First-principles data

With r2SCAN meta-GGA, we obtain for orthorhombic Ca2Ag3Sn5 in Cmc2_1, no. 36 an electrons per atom (filled shells, Ag 4d) of 9.8, a band centre from the Fermi level (filled shells, Ag 4d) of -5.49 eV, an electrons per atom (filled shells, Sn 5s) of 1.7, a band centre from the Fermi level (filled shells, Sn 5s) of -7.25 eV, an electrons per atom (filled shells, Sn 5p) of 3.0 and a band centre from the Fermi level (filled shells, Sn 5p) of -2.91 eV.

With r2SCAN meta-GGA, we obtain for Ca2AuSn2 in C2/m an electrons per atom (filled shells, Au 5d) of 9.7, a band centre from the Fermi level (filled shells, Au 5d) of -4.93 eV, an electrons per atom (filled shells, Sn 5s) of 1.6, a band centre from the Fermi level (filled shells, Sn 5s) of -7.38 eV, an electrons per atom (filled shells, Sn 5p) of 3.6 and a band centre from the Fermi level (filled shells, Sn 5p) of -2.29 eV.

With r2SCAN meta-GGA, we obtain for rhombohedral Ti2GaC in R-3m, no. 166 an electrons per atom (filled shells, Ti 3d) of 2.8, a band centre from the Fermi level (filled shells, Ti 3d) of -2.42 eV, an electrons per atom (filled shells, Ga 4s) of 1.2, a band centre from the Fermi level (filled shells, Ga 4s) of -6.04 eV, an electrons per atom (filled shells, Ga 4p) of 2.3 and a band centre from the Fermi level (filled shells, Ga 4p) of -2.62 eV.

With r2SCAN meta-GGA, we obtain for cubic ZrCoPdIn in F-43m, no. 216 an electrons per atom (filled shells, In 5s) of 1.1, a band centre from the Fermi level (filled shells, In 5s) of -6.61 eV, an electrons per atom (filled shells, In 5p) of 2.6 and a band centre from the Fermi level (filled shells, In 5p) of -3.08 eV.

With r2SCAN meta-GGA, we obtain for Ti3GaC2 MAX phase an electrons per atom (filled shells, C 2p) of 3.4 and a band centre from the Fermi level (filled shells, C 2p) of -3.31 eV.

With r2SCAN+rVV10, we obtain for triclinic C18H20Cl6N2O2Pt in P-1, no. 2 an electrons per atom (filled shells, N 2p) of 3.5, a band centre from the valence band top (filled shells, N 2p) of -6.40 eV, an electrons per atom (filled shells, H 1s) of 0.6, a band centre from the valence band top (filled shells, H 1s) of -5.81 eV, an electrons per atom (filled shells, Pt 5d) of 8.0 and a band centre from the valence band top (filled shells, Pt 5d) of -3.12 eV.

With r2SCAN+rVV10, we obtain for orthorhombic Tl5PS4Br2 in Amm2, no. 38 an electrons per atom (filled shells, Tl 6s) of 1.9, a band centre from the valence band top (filled shells, Tl 6s) of -4.27 eV, an electrons per atom (filled shells, Tl 6p) of 0.9, an electrons per atom (filled shells, P 3p) of 2.8, an electrons per atom (filled shells, S 3p) of 4.5 and a band centre from the valence band top (filled shells, S 3p) of -2.47 eV.

With r2SCAN+U, we obtain for cubic Cs2RbWF6 in Fm-3m, no. 225 an electrons per atom (filled shells, Cs 5p) of 6.0, a band centre from the valence band top (filled shells, Cs 5p) of -8.62 eV, an electrons per atom (filled shells, Rb 4p) of 6.0, a band centre from the valence band top (filled shells, Rb 4p) of -10.42 eV, an electrons per atom (filled shells, W 5d) of 3.8 and a band centre from the valence band top (filled shells, W 5d) of -2.46 eV.

Calculations on orthorhombic VRhIr4 in Cmmm, no. 65 with r2SCAN meta-GGA yield an electrons per atom (filled shells, V 3d) of 3.8, a band centre from the Fermi level (filled shells, V 3d) of -2.55 eV, an electrons per atom (filled shells, Rh 4d) of 8.1, a band centre from the Fermi level (filled shells, Rh 4d) of -3.49 eV, an electrons per atom (filled shells, Ir 5d) of 7.9 and a band centre from the Fermi level (filled shells, Ir 5d) of -3.66 eV.

Calculations on tetragonal C10H16N8O3 in I4_1, no. 80 with r2SCAN+rVV10 yield an electrons per atom (filled shells, N 2p) of 3.6 and a band centre from the valence band top (filled shells, N 2p) of -5.26 eV.

Calculations on RbGe3P3 in Pmc21 with r2SCAN+rVV10 yield an electrons per atom (filled shells, Rb 4p) of 6.0, a band centre from the valence band top (filled shells, Rb 4p) of -11.51 eV, an electrons per atom (filled shells, Ge 4s) of 1.4, a band centre from the valence band top (filled shells, Ge 4s) of -8.31 eV, an electrons per atom (filled shells, Ge 4p) of 2.5 and an electrons per atom (filled shells, P 3p) of 3.7.

With r2SCAN meta-GGA, we obtain for orthorhombic Ca3In2Sn in Cmmm, no. 65 an electrons per atom (filled shells, Sn 5p) of 3.7 and a band centre from the Fermi level (filled shells, Sn 5p) of -1.85 eV.

Calculations on tetragonal LaSc2Co in P4/mmm, no. 123 with r2SCAN meta-GGA yield an electrons per atom (filled shells, La 5d) of 2.7, a band centre from the Fermi level (filled shells, La 5d) of -1.02 eV, an electrons per atom (filled shells, La 4f) of 0.1, a band centre from the Fermi level (filled shells, La 4f) of -0.60 eV, an electrons per atom (filled shells, Sc 3d) of 1.8 and a band centre from the Fermi level (filled shells, Sc 3d) of -1.46 eV.

With r2SCAN meta-GGA, we obtain for monoclinic La3AgAl in C2/m, no. 12 an electrons per atom (filled shells, La 5d) of 2.3, a band centre from the Fermi level (filled shells, La 5d) of -1.40 eV, an electrons per atom (filled shells, La 4f) of 0.1, a band centre from the Fermi level (filled shells, La 4f) of -1.00 eV, an electrons per atom (filled shells, Ag 4d) of 9.7 and a band centre from the Fermi level (filled shells, Ag 4d) of -5.05 eV.

Calculations on cubic Fe12CoGe3 in Pm-3m, no. 221 with r2SCAN meta-GGA yield an electrons per atom (filled shells, Ge 4p) of 3.4 and a band centre from the Fermi level (filled shells, Ge 4p) of -4.71 eV.

Calculations on triclinic C22H16Cl2N6O4 in P-1, no. 2 with r2SCAN+rVV10 yield an electrons per atom (filled shells, C 2p) of 2.5, a band centre from the valence band top (filled shells, C 2p) of -5.29 eV, an electrons per atom (filled shells, H 1s) of 0.6, a band centre from the valence band top (filled shells, H 1s) of -5.96 eV, an electrons per atom (filled shells, O 2p) of 4.6 and a band centre from the valence band top (filled shells, O 2p) of -4.30 eV.